According to PET-OMat-S (machine-learned potential), Ge5S2SeTe2 [C2/m, no. 12] has a lowest optical phonon at the zone centre (negative if imaginary) of -121.6 cm⁻¹.
According to SevenNet-l3i5 (machine-learned potential), MnFe7 [Fm-3m, no. 225] has a lowest optical phonon at the zone centre (negative if imaginary) of -118.4 cm⁻¹.
At the MACE-MPA-0 (machine-learned potential) level, VSTe [I212121, no. 24] shows a lowest optical phonon at the zone centre (negative if imaginary) of 38.94 cm⁻¹.
At the DFT-HSE06 level, CoNi3Al4 [P4/mmm, no. 123] shows a lowest optical phonon at the zone centre (negative if imaginary) of 159.0 cm⁻¹.
According to DFT-PBEsol, Ba2Cd4InSi3 [P-4m2, no. 115] has a lowest optical phonon at the zone centre (negative if imaginary) of 23.20 cm⁻¹.
At the SevenNet-l3i5 (machine-learned potential) level, HgMgSeTe [Pmn21, no. 31] shows a lowest optical phonon at the zone centre (negative if imaginary) of 15.94 cm⁻¹.
At the DFT-PBEsol level, MgNiC2O6 [R-3, no. 148] shows a lowest optical phonon at the zone centre (negative if imaginary) of 217.2 cm⁻¹.
According to MACE-MPA-0 (machine-learned potential), Co3Pd2Si5 [C2/m, no. 12] has a lowest optical phonon at the zone centre (negative if imaginary) of -101.6 cm⁻¹.
At the DFT-PBEsol level, NaSr3Pd [I4mm, no. 107] shows a lowest optical phonon at the zone centre (negative if imaginary) of 57.60 cm⁻¹.
According to DFT-PBEsol, TiSiO4 [Pmmm] (-3% biaxial strain in the (001) plane) (remark: doubtful) has a lowest optical phonon at the zone centre (negative if imaginary) of -54.86 cm⁻¹, a mean electronic relative permittivity of 5.750 and a long-wavelength refractive index (mean over directions) of 2.398.
According to PET-MAD-S 1.6 (machine-learned potential), K5HF4 [R-3m, no. 166] has a lowest optical phonon at the zone centre (negative if imaginary) of 59.72 cm⁻¹.
According to MACE-MPA-0 (machine-learned potential), In4AlN4As [R3m, no. 160] has a lowest optical phonon at the zone centre (negative if imaginary) of 30.71 cm⁻¹.